DFT-r2SCAN gives Heusler AlFe2V (-4.5% strain applied along the [001] axis) a frequency of the lowest Γ-point optical mode (negative values denote imaginary frequencies) of 252.8 cm⁻¹.